Calculated properties

We ran r²SCAN+rVV10 on Bi2SiS5 in I4/mmm and found that its E_form is -0.29 eV/atom.